DFT results

Mg₂Al₂S₃Te₂ [P3̄m1, trigonal] by optB86b-vdW → elastic stiffness constant C13 12.71 GPa, elastic stiffness constant C33 52.60 GPa, elastic stiffness constant C44 13.53 GPa, VRH Poisson's ratio 0.254
ScZrIn [I4mm, tetragonal] by GGA-PBEsol → elastic stiffness constant C13 79.49 GPa, elastic stiffness constant C33 98.89 GPa, elastic stiffness constant C44 87.09 GPa, direction-averaged Drude plasma frequency 3.745 eV, ab-plane unscreened plasma frequency 4.261 eV, Drude plasma frequency for light polarized along c 2.401 eV
LaPtSb [P3m1] by HSE06 hybrid DFT → elastic stiffness constant C13 48.61 GPa, elastic stiffness constant C33 118.8 GPa, elastic stiffness constant C44 38.30 GPa, VRH Poisson's ratio 0.330, longitudinal wave speed cL in a polycrystal 3.824 km/s, S-wave velocity of the polycrystalline material 1.924 km/s
TaPt [P4/mmm, tetragonal] by WC → elastic stiffness constant C13 200.7 GPa, elastic stiffness constant C33 469.0 GPa, elastic stiffness constant C44 164.5 GPa, VRH Poisson's ratio 0.305, longitudinal wave speed cL in a polycrystal 4.773 km/s, S-wave velocity of the polycrystalline material 2.528 km/s
CrMnAl [I4mm, tetragonal] by GGA-PBEsol → elastic stiffness constant C13 147.7 GPa, elastic stiffness constant C33 310.3 GPa, elastic stiffness constant C44 154.2 GPa, VRH Poisson's ratio 0.230, longitudinal wave speed cL in a polycrystal 7.939 km/s, S-wave velocity of the polycrystalline material 4.702 km/s
Mo₂GaC [P6̄m2, hexagonal] by GGA-PBEsol → elastic stiffness constant C13 137.5 GPa, elastic stiffness constant C33 428.9 GPa, elastic stiffness constant C44 177.6 GPa, direction-averaged Drude plasma frequency 4.504 eV, ab-plane unscreened plasma frequency 5.054 eV, Drude plasma frequency for light polarized along c 3.124 eV
SnSi9 [I-4] by GGA-PBEsol → elastic stiffness constant C13 58.32 GPa, elastic stiffness constant C33 143.5 GPa, elastic stiffness constant C44 67.74 GPa, VRH Poisson's ratio 0.233, calculated Vickers hardness (empirical relation) 8.458 GPa, longitudinal wave speed cL in a polycrystal 7.443 km/s
ScZrRu₂ [P4/mmm, tetragonal] by GGA-PBEsol → elastic stiffness constant C13 99.96 GPa, elastic stiffness constant C33 326.3 GPa, elastic stiffness constant C44 63.85 GPa, direction-averaged Drude plasma frequency 5.812 eV, ab-plane unscreened plasma frequency 5.966 eV, Drude plasma frequency for light polarized along c 5.491 eV
CsBa₂O₆At [R3̄, rhombohedral] by HISS → elastic stiffness constant C13 19.53 GPa, elastic stiffness constant C33 77.79 GPa, elastic stiffness constant C44 16.59 GPa, VRH Poisson's ratio 0.322, longitudinal wave speed cL in a polycrystal 3.466 km/s, S-wave velocity of the polycrystalline material 1.775 km/s
NbIrCo₂ [P4/mmm, tetragonal] by N12 → elastic stiffness constant C13 190.4 GPa, elastic stiffness constant C33 406.6 GPa, elastic stiffness constant C44 175.7 GPa, direction-averaged Drude plasma frequency 4.721 eV, ab-plane unscreened plasma frequency 4.586 eV, Drude plasma frequency for light polarized along c 4.979 eV
MgScS₂ [R3̄m, rhombohedral] by HISS → elastic stiffness constant C13 58.18 GPa, elastic stiffness constant C33 166.6 GPa, elastic stiffness constant C44 68.12 GPa, VRH Poisson's ratio 0.234, longitudinal wave speed cL in a polycrystal 7.458 km/s, S-wave velocity of the polycrystalline material 4.395 km/s
Ga₃Al₂BP₆ [P3m1, trigonal] by BEEF-vdW → elastic stiffness constant C13 39.86 GPa, elastic stiffness constant C33 191.5 GPa, elastic stiffness constant C44 48.60 GPa, VRH Poisson's ratio 0.243, calculated Vickers hardness (empirical relation) 7.961 GPa, longitudinal wave speed cL in a polycrystal 6.891 km/s
Cd₄SrO₅ [I4/m, tetragonal] by WC → elastic stiffness constant C13 88.47 GPa, elastic stiffness constant C33 220.8 GPa, elastic stiffness constant C44 49.82 GPa, VRH Poisson's ratio 0.316, longitudinal wave speed cL in a polycrystal 5.361 km/s, S-wave velocity of the polycrystalline material 2.783 km/s
PdNi₂Al [P4/mmm, tetragonal] by HSE06 hybrid DFT → elastic stiffness constant C13 100.5 GPa, elastic stiffness constant C33 203.8 GPa, elastic stiffness constant C44 82.10 GPa, maximum local spin moment 0.773 μB, VRH Poisson's ratio 0.318, longitudinal wave speed cL in a polycrystal 5.420 km/s
LiHg2GaTe4 [I-42m] by GGA-PBEsol → elastic stiffness constant C13 29.39 GPa, elastic stiffness constant C33 44.71 GPa, elastic stiffness constant C44 18.96 GPa, VRH Poisson's ratio 0.330, longitudinal wave speed cL in a polycrystal 2.841 km/s, S-wave velocity of the polycrystalline material 1.430 km/s
PdAu2In [P4/mmm] by GGA-PBEsol → elastic stiffness constant C13 141.5 GPa, elastic stiffness constant C33 181.7 GPa, elastic stiffness constant C44 39.41 GPa, direction-averaged Drude plasma frequency 6.524 eV, ab-plane unscreened plasma frequency 6.847 eV, Drude plasma frequency for light polarized along c 5.825 eV
VGeP [I4mm] by N12 → elastic stiffness constant C13 97.02 GPa, elastic stiffness constant C33 261.4 GPa, elastic stiffness constant C44 145.1 GPa, VRH Poisson's ratio 0.191, longitudinal wave speed cL in a polycrystal 7.303 km/s, S-wave velocity of the polycrystalline material 4.513 km/s
Li₃BiS₄ [I4̄2m, tetragonal] by HSE06 hybrid DFT → elastic stiffness constant C13 25.07 GPa, elastic stiffness constant C33 41.06 GPa, elastic stiffness constant C44 20.51 GPa, VRH Poisson's ratio 0.300, longitudinal wave speed cL in a polycrystal 3.804 km/s, S-wave velocity of the polycrystalline material 2.034 km/s
ScTl₂InCl₆ [R3, rhombohedral] by GGA-PBEsol → elastic stiffness constant C13 15.46 GPa, elastic stiffness constant C33 12.77 GPa, elastic stiffness constant C44 7.17 GPa, VRH Poisson's ratio 0.386, longitudinal wave speed cL in a polycrystal 2.261 km/s, S-wave velocity of the polycrystalline material 0.974 km/s
In₃GaAl₃P₇ [R3m, rhombohedral] by GGA-PBEsol → elastic stiffness constant C13 42.49 GPa, elastic stiffness constant C33 150.1 GPa, elastic stiffness constant C44 34.48 GPa, VRH Poisson's ratio 0.281, calculated Vickers hardness (empirical relation) 5.952 GPa, longitudinal wave speed cL in a polycrystal 5.862 km/s
GaBF₄ [I4̄2m, tetragonal] by GGA-PBEsol → elastic stiffness constant C13 15.51 GPa, elastic stiffness constant C33 44.61 GPa, elastic stiffness constant C44 1.96 GPa, VRH Poisson's ratio 0.404
LaHI2 [P63/mmc] by rVV10 → elastic stiffness constant C13 11.06 GPa, elastic stiffness constant C33 34.94 GPa, elastic stiffness constant C44 9.22 GPa, VRH Poisson's ratio 0.252
Hf₂MnAu [P4/mmm, tetragonal] by HSE12s → elastic stiffness constant C13 130.1 GPa, elastic stiffness constant C33 212.1 GPa, elastic stiffness constant C44 95.98 GPa, VRH Poisson's ratio 0.295, longitudinal wave speed cL in a polycrystal 4.258 km/s, S-wave velocity of the polycrystalline material 2.296 km/s
Rb4HgP2 [R-3m] by GAM → elastic stiffness constant C13 6.92 GPa, elastic stiffness constant C33 34.93 GPa, elastic stiffness constant C44 5.04 GPa, VRH Poisson's ratio 0.291, longitudinal wave speed cL in a polycrystal 2.627 km/s, S-wave velocity of the polycrystalline material 1.426 km/s